According to r²SCAN, the (210) surface of TmCu4Ag (F-43m) has a surface formation energy of 1.68 J m-2.
At the r²SCAN, from the optical spectrum level, La₃Mg₇Ir₄ (C2/m) shows a free-carrier plasma frequency ω_p of 2.95 eV.
At the PBEsol level, BaLaBi (I4/mmm) shows an enthalpy of formation of -0.80 eV per atom.
At the r²SCAN level, CoRu7 (P-6m2) shows a calculated E_gap of 0.00 eV.
At the r²SCAN with independent particles and HSE06's gap, where absorption reaches 1 per μm level, Gd2TiO5 (Pnma) (remark: by direct transitions alone, 0.13 eV above the indirect gap) shows a photon energy at which the absorption coefficient reaches 1 μm⁻¹ of 5.28 eV.
According to r²SCAN, clathrate-I Ba₄Au₃Si₂₀ has an enthalpy of formation of -0.33 eV per atom.
At the r²SCAN level, Ti₂VO₅ (Cmcm) shows a site magnetic moment (max.) of 1.73 μ_B, a magnetization of 0.00 T, an absolute spin polarisation at the Fermi level of 0.00 % and a min(E_non-FM) − E_FM of -5 meV per magnetic atom.
At the r²SCAN+rVV10 level, baddeleyite-type tantalum oxynitride shows a ρ_calc of 11.01 g cm⁻³, an energy relative to competing phases of -82 meV atom⁻¹ and a cohesion energy of 7.53 eV per atom.
According to r²SCAN with independent particles and HSE06's gap, where absorption reaches 1 per μm, CuCdAlTe₃ (Cm) has a photon energy at which the absorption coefficient reaches 1 μm⁻¹ of 1.72 eV.
According to phonons alone in r²SCAN, at 300 K, lanthanum monogermanide (Pnma) (spin-orbit: if heavy) has a ρ_ph(300 K) from r2SCAN with any SOC correction of 80.17 uOhm cm and an electronic mean free path ℓ at T = 300 K from r²SCAN, with any spin–orbit coupling correction included of 2.8 nm.
At the r²SCAN level, Zr₂FeNi₆ (C2/m) shows a shear modulus of 73 GPa and an E of 193 GPa.
According to HSE06+D3, Bi₅Nb₃O₁₅ (Pnc2) has an enthalpy of formation of -1.93 eV per atom.
At the r²SCAN level, SrCa₂Ga₂Si₂ (Immm) shows a bulk elastic modulus of 54 GPa.
According to HSE06, SrAgO₂ (C2/m) has a volume per atom of 15.5 A^3/atom.
At the r²SCAN level, the (010) surface of Ca2NdNbO6 (Pc) shows a surface formation energy of 1.08 J m-2.
At the r²SCAN level, a (2 1 1) slab of pyrochlore yttrium pyrogermanate (Fd-3m) shows a surface formation energy of 1.54 J m-2.
At the isotropic Eliashberg theory in r²SCAN level, Pd5ZnS (P4/mmm) shows a T_c (iso. Eliashberg, r2SCAN, incl. any SOC correction) of 0.0 K.
At the r²SCAN+rVV10 level, BiSb3Te3 (R3m) (temperature: 300) (remark: without scattering by electrons; metallic, and in good metals electrons carry most of the heat; the lattice part leaves out scattering by electrons, so may be too high) shows a lattice thermal conductivity along the most conductive direction at 300 K (BTE, r2SCAN) of 2.11 W/m-K, a lattice contribution to the thermal conductivity at 300 K (directional average, single isotope per element, r2SCAN + BTE) of 1.58 W/m-K, an a-axis lattice thermal conductivity at 300 K (r2SCAN, phonon BTE) of 2.11 W/m-K, a κ_L along b at 300 K (r2SCAN, phonon BTE) of 2.11 W/m-K and a r2SCAN BTE lattice thermal conductivity along c at 300 K of 0.50 W/m-K.
According to r²SCAN, CsAlSiO₄ (Pna2₁) has an a-axis lattice thermal conductivity at 300 K (r2SCAN, phonon BTE) of 0.98 W/m-K, a κ_L along b at 300 K (r2SCAN, phonon BTE) of 2.35 W/m-K, a r2SCAN BTE lattice thermal conductivity along c at 300 K of 2.45 W/m-K, a r2SCAN BTE mean free path Λ_50 at 50% thermal conductivity accumulation at 300 K of 2.0 nm, a lattice contribution to the thermal conductivity at 300 K (directional average, single isotope per element, r2SCAN + BTE) of 1.94 W/m-K and a relative weight of four-phonon processes in the scattering of heat-conducting phonons at 300 K (r2SCAN Boltzmann transport) of 22.6 %.
According to HSE06, RbSrTaS4 (Pnma) has a calculated E_gap of 3.22 eV.
According to isotropic Eliashberg theory in r²SCAN, CuIn₂Se₄ (I-4) has an isotropic Eliashberg T_c (r2SCAN) of 0.0 K.
At the r²SCAN+rVV10 level, NaCuSe2 (P21/c) shows a volume per atom of 20.9 A^3/atom.
At the r²SCAN level, Mg4Pt2GaGe (P4/mmm) shows an enthalpy of formation of -0.50 eV per atom.
At the isotropic Eliashberg theory in r²SCAN level, BaMg₁₀Ag₂ (Fmmm) shows a T_c (iso. Eliashberg, r2SCAN, incl. any SOC correction) of 0.1 K.